Compound & System & Functional & Remark & Gibbs energy of the reactant complex relative to the separated reactants (25 °C) [kJ/mol] & Gibbs energy of the first transition state relative to the separated reactants (Si-F forms, 25 °C) [kJ/mol] & Gibbs energy of the intermediate relative to the separated reactants (adduct, 25 °C) [kJ/mol] & Gibbs energy of the second transition state relative to the separated reactants (Si-O breaks, 25 °C) [kJ/mol] & Gibbs energy of the product complex relative to the separated reactants (25 °C) [kJ/mol] \\
\hline
aqueous cleavage of the Si-O bond of Si(CH2NH2)(OH)2-OSiH3 (a cluster model of a low-k film or a silane's monolayer) by F⁻ & 3 additional explicit water molecules, 1 M etchant, associative mechanism & LC-ωPBE-D3(BJ)/SMD//B3LYP-D4 & this method missed its lab check & 0.0 & 22.6 & 18.4 & 48.8 & 17.6 \\